With HSE, we obtain for Ba3SrIr2O9 [P-3m1] a largest local magnetic moment (spin contribution) of 1.182 μ_B.

Calculations on a LuInO3(100) slab [Pnma] (11.4 Å film) with GGA-PBEsol yield an EA of 4.14 eV.

Calculations on S substituting for Cl (S_Cl) in CsClF2 [C2/m] (1 in 8) with r²SCAN yield a cell parameter a of 8.473 Å, a b-axis length of 4.974 Å, a length of lattice vector c of 5.504 Å, an average bond length at the dopant site (2 nearest neighbors) of 1.840 Å and a relative variation of the volume per atom of -0.735 %.

With PBEsol+DMFT, we obtain for Pd substituting for Mo in A15 Mo3Pt [Pm-3n] (8.33% Pd) a highest long-lived on-site d-electron moment in the paramagnetic (PM) phase of 0.133 μ_B and a largest instantaneous d-shell magnetic moment of 1.796 μ_B.